formula; case; method; Zr-O WBO (bond to leaving group); intrinsic atomic orbital (IAO) charge on the Zr center [e]; charge of the departing O atom in the intrinsic atomic orbital basis [e]
fourth intermediate in the aqueous cleavage of the Zr-O bond of Zr(OH)3-OSi(OH)3 (a cluster model of a silicate of Zr) by H2O2 (keeping its O-O bond); "3 further explicit waters, etchant at 1 mol/L, a path on which the metal first binds the new group; at this point: with the bond whole and a new group other than water on the metal"; ωB97M-V/SMD//B3LYP-D4; 0.20; 1.71; -0.88